* ScAgO in No. 129: hybrid DFT (HSE06) density of states within about 0.2 eV of the Fermi level 0.175 states/eV per atom
* LaNi2PN in No. 63: HISS+SOC density of states within about 0.2 eV of the Fermi level 0.342 states/eV per atom
* TaNbAsP in No. 25: DFT-PBEsol density of states within about 0.2 eV of the Fermi level 0.094 states/eV per atom
* SrLi2Al3 in No. 191: PBEsol+SOC density of states within about 0.2 eV of the Fermi level 0.418 states/eV per atom